Calculations on Fe2VO4 in P21/m with r²SCAN+U yield a ρ<sub>calc</sub> of 4.89 g/cc.

With r²SCAN+rVV10, we obtain for ZrMo2O7 in P21/c a ρ<sub>calc</sub> of 5.50 g/cc, an energy relative to the most stable decomposition products of 63 meV per atom, a cohesive energy of the solid of 6.36 eV atom⁻¹ and a DOS at the Fermi level of 0.20 per eV per atom.

Calculations on WCuSi2 in P4/nmm with r2SCAN yield a ρ<sub>calc</sub> of 9.63 g/cc, an energy relative to the most stable decomposition products of 47 meV per atom, a cohesive energy of the solid of 5.49 eV atom⁻¹ and a DOS at the Fermi level of 0.18 per eV per atom.

With r2SCAN, we obtain for V<sub>5</sub>O<sub>6</sub> in C2/m a ρ<sub>calc</sub> of 5.30 g/cc, an energy relative to the most stable decomposition products of -10 meV per atom and a cohesive energy of the solid of 6.13 eV atom⁻¹.